Simulation summary

With RPBE, we obtain for a (01-12) slab of Ti8C5 (R-3m, #166) a ΔE_H (RPBE) of -1.04 eV.

With RPBE, we obtain for a (111) slab of LiMgPdGa (F-43m, #216) a ΔE_H (RPBE) of 0.01 eV, a DFT-RPBE OOH adsorption energy of 2.52 eV and a difference in adsorption energy (H minus OOH) calculated with the RPBE functional of -2.51 eV.

With RPBE, we obtain for a (10-10) slab of 1T-RhTe2 (slab: large) a ΔE_H (RPBE) of 0.15 eV, a ΔE_N (RPBE) of 2.38 eV and a RPBE adsorption energy difference E_ads(H) − E_ads(N) of -2.227 eV.

Calculations on PdAg2Au2 (C2/m, #12) (slab: large) with RPBE yield a ΔE_H (RPBE) of 0.03 eV, a ΔE_S (RPBE) of -0.371 eV and a RPBE adsorption energy difference E_ads(H) − E_ads(S) of 0.40 eV.

Calculations on a (11-21) slab of PrAuIn (P-62m, #189) with RPBE yield a ΔE_H (RPBE) of -0.324 eV, a DFT-RPBE CO adsorption energy of -0.70 eV and a difference in adsorption energy (H minus CO) calculated with the RPBE functional of 0.38 eV.

Calculations on the (10-14) surface of Sc16O15 (R-3m) with RPBE yield a ΔE_H (RPBE) of -0.57 eV.

Calculations on a (110) slab of Hf2MoTl (Fm-3m, #225) (slab: large) with RPBE yield a ΔE_H (RPBE) of -0.88 eV, a ΔE_N (RPBE) of -2.07 eV and a RPBE adsorption energy difference E_ads(H) − E_ads(N) of 1.19 eV.

Calculations on the (10-10) surface of Nb2PdAl3 (P63/mmc) with RPBE yield a ΔE_H (RPBE) of -0.71 eV, a ΔE_S (RPBE) of -2.65 eV and a RPBE adsorption energy difference E_ads(H) − E_ads(S) of 1.93 eV.

With RPBE, we obtain for the (10-1) surface of Hf2Zr2Co2In5 (P2/m) a ΔE_H (RPBE) of -0.39 eV, a ΔE_N (RPBE) of -0.76 eV and a RPBE adsorption energy difference E_ads(H) − E_ads(N) of 0.36 eV.

Calculations on Ta8Ru (R-3, #148) (slab: large) with RPBE yield a ΔE_H (RPBE) of -0.88 eV, a ΔE_N (RPBE) of -2.68 eV and a RPBE adsorption energy difference E_ads(H) − E_ads(N) of 1.801 eV.

With RPBE, we obtain for La3Pd4P4 (Immm, #71) (remark: −0.43 eV on another face) a ΔE_H (RPBE) of -0.642 eV.

Calculations on a (101) slab of Sc2Pt3Si5 (Ibam, #72) with RPBE yield a ΔE_H (RPBE) of -0.32 eV, a ΔE_S (RPBE) of -1.42 eV and a RPBE adsorption energy difference E_ads(H) − E_ads(S) of 1.10 eV.

With RPBE, we obtain for a (100) slab of inverse perovskite Lu3InN a ΔE_H (RPBE) of -0.72 eV.

With RPBE, we obtain for a (110) slab of GdTl (P4/mmm, #123) a ΔE_H (RPBE) of -0.27 eV, a DFT-RPBE OH adsorption energy of -1.37 eV and a difference in adsorption energy (H minus OH) calculated with the RPBE functional of 1.09 eV.

With RPBE, we obtain for a (001) slab of Ta4NbRe3 (Pmmm, #47) a ΔE_H (RPBE) of -0.83 eV.

With RPBE, we obtain for a (211) slab of Ti3Si2 (P4/mbm, #127) a ΔE_H (RPBE) of -1.113 eV.

With RPBE, we obtain for a (210) slab of WCoB (Pnma, #62) a ΔE_H (RPBE) of -0.72 eV, a ΔE_N (RPBE) of -1.04 eV and a RPBE adsorption energy difference E_ads(H) − E_ads(N) of 0.32 eV.

With RPBE, we obtain for the (114) surface of Pt4Cu3Al (I4/mmm) a ΔE_H (RPBE) of -0.41 eV, a ΔE_S (RPBE) of -1.13 eV and a RPBE adsorption energy difference E_ads(H) − E_ads(S) of 0.73 eV.

Calculations on a (10-10) slab of NiAs-type AuSn with RPBE yield a ΔE_H (RPBE) of 0.30 eV.

With RPBE, we obtain for a (121) slab of NbNi4 (I4/m, #87) (slab: large) a ΔE_H (RPBE) of -0.58 eV, a ΔE_S (RPBE) of -2.14 eV and a RPBE adsorption energy difference E_ads(H) − E_ads(S) of 1.56 eV.

Calculations on a (11-20) slab of PbSnTeSe (R3m, #160) with RPBE (remark: relaxed again to a volume 14% larger than its try's) yield a ΔE_H (RPBE) of 1.05 eV.

With RPBE, we obtain for a (001) slab of Hf2SiAs3 (P-4m2, #115) a ΔE_H (RPBE) of -0.301 eV, a DFT-RPBE CO adsorption energy of -0.42 eV and a difference in adsorption energy (H minus CO) calculated with the RPBE functional of 0.11 eV.

Calculations on a (101) slab of Cs2Au3Sn (Pmma, #51) with RPBE (remark: relaxed again to an a axis 6% longer than its try's) yield a ΔE_H (RPBE) of -0.29 eV.

Calculations on a (0001) slab of W2Mn3Si (P6_3/mmc, #194) (slab: large) with RPBE yield a ΔE_H (RPBE) of -0.99 eV, a ΔE_N (RPBE) of -1.87 eV and a RPBE adsorption energy difference E_ads(H) − E_ads(N) of 0.88 eV.

With RPBE, we obtain for the (711) surface of Ni5Pt2 (Cmmm) a ΔE_H (RPBE) of -0.39 eV.

Calculations on a (111) slab of Au (Fm-3m, #225) (slab: large) with RPBE yield a ΔE_H (RPBE) of 0.30 eV, a ΔE_Cl (RPBE) of 0.18 eV and a RPBE adsorption energy difference E_ads(H) − E_ads(Cl) of 0.12 eV.

With RPBE, we obtain for a (111) slab of Zr6PtGa (Pm-3, #200) a ΔE_H (RPBE) of -1.05 eV.

Calculations on a (100) slab of Cu2HgSiTe2S2 (C2, #5) with RPBE yield a ΔE_H (RPBE) of 1.10 eV.

With RPBE, we obtain for a (10-1) slab of MnCo4Sn6 (Cm, #8) a ΔE_H (RPBE) of -0.77 eV, a ΔE_S (RPBE) of -1.866 eV and a RPBE adsorption energy difference E_ads(H) − E_ads(S) of 1.10 eV.

With RPBE, we obtain for a (111) slab of L12 FePd3 a ΔE_H (RPBE) of -0.31 eV, a ΔE_S (RPBE) of -1.239 eV and a RPBE adsorption energy difference E_ads(H) − E_ads(S) of 0.93 eV.

With RPBE, we obtain for the (111) surface of Pd16S7 (I-43m) a ΔE_H (RPBE) of -0.21 eV, a DFT-RPBE OOH adsorption energy of 3.853 eV and a difference in adsorption energy (H minus OOH) calculated with the RPBE functional of -4.06 eV.

With RPBE, we obtain for NbPd6Ag (Cmmm, #65) (remark: −0.46 eV on another face) a ΔE_H (RPBE) of -0.20 eV.